Relaxed structures from a DFT study of Mn at the Σ9 (221)[1-10] symmetric tilt grain boundary in fcc Rh

They can include metastable forms and reference structures, such as a clean host or a free molecule. Learned potentials proposed many of the starting structures, and made any amorphous part.

A bicrystal and its third vector (MnRh151, net moment 2 μB), relaxed in r2SCAN:
152
Lattice="5.3749 8.0623 0.0024 -5.3749 8.0623 0.0024 -0.0001 0.0073 24.6052" pbc="T T T"
Rh 0.67 2.047 0.544
Rh -2.015 10.11 0.545
Rh 0.669 10.11 0.545
Rh 3.359 10.109 0.544
Rh -0.673 4.207 1.1
Rh 2.013 4.207 1.102
Rh -0.673 12.271 1.115
Rh 2.015 12.269 1.102
Rh -2.017 6.543 1.68
Rh 0.671 6.543 1.683
Rh 3.358 6.546 1.678
Rh 0.671 14.608 1.68
Rh -3.361 8.726 2.364
Rh -0.673 8.725 2.365
Rh 2.015 8.726 2.362
Rh 4.702 8.728 2.366
Rh 0.67 2.916 3.012
Rh -2.022 10.973 3.017
Rh 0.676 10.973 3.017
Rh 3.359 10.979 3.012
Rh -3.362 5.168 3.605
Rh -0.673 5.166 3.605
Rh 2.016 5.168 3.608
Rh -0.673 13.229 3.601
Rh -4.705 7.392 4.244
Rh -2.017 7.389 4.246
Rh 0.671 7.389 4.248
Rh 3.359 7.392 4.244
Rh -0.673 1.566 4.904
Rh -3.356 9.634 4.899
Rh -0.673 9.633 4.908
Rh 2.01 9.634 4.897
Rh -2.018 3.831 5.517
Rh 0.672 3.831 5.519
Rh -2.014 11.895 5.519
Rh 0.668 11.895 5.519
Rh -0.673 6.047 6.151
Rh -3.37 6.051 6.153
Rh 2.024 6.051 6.156
Rh -0.673 14.121 6.154
Rh -4.702 8.27 6.79
Rh -2.018 8.264 6.785
Rh 0.672 8.264 6.785
Rh 3.357 8.27 6.787
Rh -0.673 2.459 7.395
Rh -3.364 10.519 7.395
Rh -0.673 10.53 7.397
Rh 2.018 10.519 7.393
Rh -2.021 4.706 8.053
Rh 0.675 4.706 8.055
Rh -2.012 12.777 8.053
Rh 0.666 12.777 8.053
Rh -3.359 6.928 8.695
Rh -0.673 6.93 8.695
Rh 2.014 6.928 8.697
Mn -0.673 14.985 8.734
Rh 0.67 1.116 9.288
Rh -2.02 9.183 9.285
Rh 0.674 9.183 9.285
Rh 3.359 9.178 9.288
Rh -0.673 3.371 9.927
Rh 2.018 3.375 9.934
Rh -0.673 11.439 9.931
Rh 2.011 11.437 9.933
Rh -2.015 5.549 10.623
Rh 0.669 5.549 10.625
Rh 3.359 5.541 10.626
Rh 0.67 13.604 10.629
Rh -3.367 7.895 11.189
Rh -0.673 7.895 11.19
Rh 2.021 7.895 11.191
Rh 4.702 7.9 11.21
Rh 0.67 1.999 11.755
Rh -2.017 10.054 11.754
Rh 0.672 10.054 11.754
Rh 3.359 10.062 11.755
Rh -3.36 6.038 12.848
Rh -0.673 6.035 12.847
Rh -0.673 14.092 12.844
Rh 2.014 6.038 12.851
Rh -2.016 3.875 13.401
Rh 0.671 3.875 13.403
Rh -2.017 11.932 13.403
Rh 0.671 11.932 13.403
Rh -0.673 1.54 13.985
Rh -3.36 9.598 13.987
Rh -0.673 9.599 13.983
Rh 2.015 9.598 13.985
Rh -4.705 7.417 14.667
Rh -2.018 7.416 14.667
Rh 0.672 7.416 14.67
Rh 3.359 7.417 14.667
Rh -3.361 5.165 15.313
Rh -0.673 5.165 15.313
Rh 2.016 5.165 15.315
Rh -0.673 13.227 15.312
Rh 0.671 2.915 15.909
Rh -2.017 10.977 15.909
Rh 0.671 10.977 15.909
Rh 3.358 10.977 15.909
Rh -0.673 8.753 16.549
Rh -3.36 8.754 16.553
Rh 2.014 8.754 16.55
Rh 4.702 8.754 16.551
Rh -2.016 6.512 17.205
Rh 0.67 6.512 17.207
Rh 3.358 6.512 17.205
Rh 0.671 14.574 17.207
Rh -0.673 4.25 17.818
Rh 2.015 4.249 17.82
Rh -0.673 12.312 17.818
Rh 2.015 12.312 17.82
Rh 0.671 2.033 18.454
Rh -2.017 10.094 18.453
Rh 0.671 10.094 18.453
Rh 3.358 10.095 18.454
Rh -3.36 7.877 19.083
Rh -0.673 7.877 19.083
Rh 2.015 7.877 19.085
Rh 4.702 7.877 19.083
Rh -2.017 5.615 19.696
Rh 0.671 5.615 19.698
Rh 3.359 5.615 19.696
Rh 0.671 13.677 19.698
Rh -0.673 3.373 20.355
Rh 2.014 3.373 20.357
Rh -0.673 11.437 20.355
Rh 2.015 11.435 20.357
Rh 0.671 1.15 20.998
Rh -2.017 9.213 20.997
Rh 0.671 9.213 20.997
Rh 3.358 9.212 20.998
Rh -3.36 6.961 21.587
Rh -0.673 6.962 21.587
Rh 2.015 6.961 21.589
Rh -0.673 15.024 21.589
Rh -2.016 4.712 22.235
Rh 0.671 4.712 22.237
Rh -2.016 12.774 22.237
Rh 0.67 12.774 22.237
Rh -0.673 2.528 22.918
Rh -3.36 10.591 22.924
Rh -0.673 10.59 22.921
Rh 2.014 10.591 22.922
Rh -4.704 8.252 23.503
Rh -2.017 8.254 23.5
Rh 0.672 8.254 23.5
Rh 3.358 8.252 23.501
Rh -3.359 6.092 24.056
Rh -0.673 6.094 24.056
Rh 2.014 6.092 24.058
Rh -0.673 14.154 24.058

A bicrystal and its third vector (MnRh75, net moment 2.9 μB), relaxed in r2SCAN:
76
Lattice="5.3749 0 0 2.6874 8.0623 0.0065 0.0001 0.02 24.6061" pbc="T T T"
Rh 3.359 2.055 0.545
Rh 6.049 2.055 0.545
Rh 2.016 4.218 1.118
Rh 4.704 4.211 1.105
Rh 3.361 6.548 1.684
Rh 6.047 6.548 1.684
Rh 2.017 0.669 2.358
Rh 4.704 0.668 2.364
Rh 3.358 2.916 3.016
Rh 6.049 2.916 3.017
Rh 2.017 5.169 3.606
Rh 4.704 5.172 3.613
Rh 3.361 7.394 4.249
Rh 6.046 7.394 4.249
Rh 2.016 1.58 4.895
Rh 4.704 1.563 4.903
Rh 3.363 3.832 5.522
Rh 6.045 3.832 5.522
Rh 2.016 6.052 6.157
Rh 4.704 6.057 6.165
Rh 0.673 0.208 6.789
Rh 3.36 0.208 6.789
Rh 4.704 2.44 7.397
Rh 2.016 2.466 7.397
Rh 3.36 4.707 8.057
Rh 6.047 4.707 8.057
Rh 4.704 6.926 8.704
Mn 7.391 6.919 8.729
Rh 0.676 1.118 9.287
Rh 3.357 1.118 9.287
Rh 2.017 3.386 9.941
Rh 4.704 3.368 9.929
Rh 3.358 5.536 10.639
Rh 6.051 5.536 10.638
Rh 4.704 7.896 11.182
Rh 7.392 7.902 11.207
Rh 0.674 1.998 11.758
Rh 3.359 1.998 11.758
Rh 2.017 6.045 12.849
Rh 4.704 6.056 12.855
Rh 3.362 3.885 13.401
Rh 6.047 3.885 13.401
Rh 2.017 1.557 13.992
Rh 4.704 1.558 13.994
Rh 3.361 7.434 14.672
Rh 6.048 7.434 14.672
Rh 2.017 5.18 15.312
Rh 4.705 5.182 15.317
Rh 3.361 2.934 15.914
Rh 6.048 2.934 15.914
Rh 2.017 0.711 16.552
Rh 4.705 0.709 16.552
Rh 3.361 6.531 17.208
Rh 6.048 6.531 17.208
Rh 2.017 4.271 17.821
Rh 4.704 4.271 17.825
Rh 3.36 2.054 18.456
Rh 6.049 2.054 18.456
Rh 4.705 7.897 19.087
Rh 7.392 7.897 19.087
Rh 3.361 5.637 19.702
Rh 6.049 5.637 19.702
Rh 2.017 3.398 20.361
Rh 4.705 3.398 20.362
Rh 0.674 1.174 20.998
Rh 3.361 1.174 20.998
Rh 4.705 6.987 21.594
Rh 7.392 6.988 21.593
Rh 3.36 4.739 22.243
Rh 6.048 4.739 22.243
Rh 2.017 2.551 22.92
Rh 4.704 2.551 22.922
Rh 0.672 0.22 23.505
Rh 3.361 0.22 23.505
Rh 4.704 6.121 24.061
Rh 7.392 6.12 24.062

A bicrystal and its third vector (MnRh37, net moment 2.9 μB), relaxed in r2SCAN:
38
Lattice="2.6874 0 0 0 8.0623 0.009 0 0.0275 24.6045" pbc="T T T"
Rh 0.671 2.062 0.543
Rh 2.015 4.219 1.119
Rh 0.671 6.551 1.682
Rh 2.015 0.669 2.354
Rh 0.671 2.913 3.018
Rh 2.015 5.172 3.61
Rh 0.671 7.399 4.247
Rh 2.015 1.573 4.896
Rh 0.671 3.832 5.524
Rh 2.015 6.06 6.158
Rh 0.671 0.209 6.797
Rh 2.015 2.446 7.398
Rh 0.672 4.725 8.059
Mn 2.016 6.919 8.727
Rh 0.671 1.109 9.281
Rh 2.015 3.39 9.929
Rh 0.672 5.54 10.637
Rh 2.015 7.913 11.2
Rh 0.671 2.012 11.753
Rh 2.014 6.064 12.848
Rh 0.671 3.898 13.401
Rh 2.015 1.571 13.99
Rh 0.671 7.449 14.669
Rh 2.015 5.195 15.31
Rh 0.671 2.948 15.913
Rh 2.015 0.724 16.548
Rh 0.671 6.545 17.205
Rh 2.015 4.286 17.821
Rh 0.671 2.068 18.453
Rh 2.015 7.911 19.084
Rh 0.671 5.652 19.7
Rh 2.015 3.413 20.36
Rh 0.671 1.187 20.994
Rh 2.015 7.003 21.591
Rh 0.671 4.754 22.241
Rh 2.015 2.564 22.916
Rh 0.671 0.236 23.504
Rh 2.015 6.136 24.06
